Calculated properties

A surface Mo atom (bonded to 10 Mo, and to O of the adsorbate; 0.1 Å above the adsorbate-free surface's top heavy atom; one of 2 alike) beside intact adsorbed MeCHO on adsorbate-free Mo(110) (adsorbate coverage of 0.89 per nm²) was studied in r2SCAN ΔSCF on r2SCAN+rVV10 geometries, where its Mo 3d5/2 binding energy (referenced to the Fermi level, calibrated to one measured line) equals 227.86 eV, its Mo 3d5/2 binding energy shift relative to the substrate peak equals -0.04 eV, its initial-state Mo 3d5/2 chemical shift referenced to the substrate signal equals 0.11 eV and its final-state contribution to the Mo 3d5/2 core-level shift relative to the substrate peak equals -0.15 eV.